Simulation summary

crystal	space group	theory	result
Ca5MgCl12	C2/m	r2SCAN+rVV10 shifted to the HSE06 gap	index of refraction at 589 nm for light polarized perpendicular to the ab-plane 1.67; n (E ∥ b, λ = 589 nm) 1.71; refractive index along the a axis at 589 nm 1.71
TiPuKO<sub>5</sub>	C2/c, monoclinic	r2SCAN shifted to the HSE06 gap	n (λ = 589 nm, E nearly ⊥ bc) 2.01; n (E ∥ b, λ = 589 nm) 2.09; refractive index n for 589 nm light polarised at 6° to the c axis 2.30
Tl2Ni3PtS6	P-3m1	r2SCAN shifted to the HSE06 gap	ordinary refractive index at 589 nm 4.66; refractive index n in the crystallographic c direction at λ = 589 nm 4.35
RbAuI2Br2	P21/c	r2SCAN+rVV10 shifted to the HSE06 gap	n (E ∥ b, λ = 589 nm) 2.37; refractive index n for 589 nm light polarised at 4° to the c axis 1.75; n (λ = 589 nm, E nearly ⊥ bc) 3.63
MnCoMg<sub>14</sub>O<sub>16</sub>	Pmmm, orthorhombic	r2SCAN+U shifted to the HSE06 gap	refractive index along the a axis at 589 nm 1.75; n (E ∥ b, λ = 589 nm) 1.74; refractive index n in the crystallographic c direction at λ = 589 nm 1.77
Pb2SnSe3	Immm	r2SCAN shifted to the HSE06 gap + SOC	refractive index along the a axis at 589 nm 5.29; n (E ∥ b, λ = 589 nm) 4.69; refractive index n in the crystallographic c direction at λ = 589 nm 5.30
TlMoF6	C2/m	r2SCAN+U shifted to the HSE06 gap	n (λ = 589 nm, E at 31° to a) 1.75; n (E ∥ b, λ = 589 nm) 1.77; refractive index n for 589 nm light polarised at 42° to the c axis 1.79
Mo<sub>2</sub>SmTlO<sub>8</sub>	Pbcn, orthorhombic	r2SCAN shifted to the HSE06 gap	refractive index along the a axis at 589 nm 2.11; n (E ∥ b, λ = 589 nm) 2.15; refractive index n in the crystallographic c direction at λ = 589 nm 2.10